Ba₂ScBiO₆ [R3̄], +1% biaxial strain in the (0001) plane / DFT (r2SCAN) / lowest optical phonon at the zone centre (negative if imaginary): 41.44 cm⁻¹
ordered Rb₀.₅Cs₀.₅ZnP [P3̄m1] / DFT-PBEsol / elastic Debye temperature: 276.0 K
V3GaO6 [R3] / DFT-PBEsol / bulk modulus: 232 GPa
ZrIr2Ga [P4/mmm] / vdW-DF3-opt1 (remark: doubtful) / mean Fermi velocity: 5.749 10⁵ m/s
BaCaHgSb₂ [Cmc2₁] / r²SCAN+SOC / formation energy: -1.0 eV per atom
AgGaSSe [I2₁2₁2₁] / DFT (r2SCAN) / lowest optical phonon at the zone centre (negative if imaginary): 14.67 cm⁻¹
Au2HgGeS2Te2 [Fmm2] / hybrid DFT (HSE06) (remark: without LO-TO splitting) / highest zone-center phonon: 344 cm⁻¹
Au₂ZrP₂ [P3̄m1] / DFT (r2SCAN) (remark: without LO-TO splitting) / highest zone-center phonon: 296 cm⁻¹
LaCN₂F [P2₁/m] / DFT-PBEsol / static dielectric constant: 14
InGa2BAs4 [R3m], -1.6% biaxial strain in the (0001) plane / PET-MAD-S 1.6 (machine-learned potential) (remark: without LO-TO splitting) / highest zone-center phonon: 622 cm⁻¹
Co2IrAl3 [P4/mmm] / hybrid DFT (HSE06) / lowest optical phonon at the zone centre (negative if imaginary): 125.2 cm⁻¹
ScInSb₂S₆ [R3m], -3% biaxial strain in the (0001) plane / r²SCAN+rVV10 / volume: 22 Å³ per atom
Ac₄N₂SeO₂ [C2/m] / hybrid DFT (HSE06) / calculated band gap: 1.7 eV
Ta₃Pt₄ [I4/mmm] / DFT-PBEsol (remark: without LO-TO splitting) / highest zone-center phonon: 187 cm⁻¹
KCuO [Cmcm] / SevenNet-l3i5 (machine-learned potential) (remark: without LO-TO splitting) / highest zone-center phonon: 607 cm⁻¹
Ra2LaSbO6 [R-3], +0.75% uniaxial strain along [11-20] / hybrid DFT (HSE06) / calculated smallest direct gap: 5.571 eV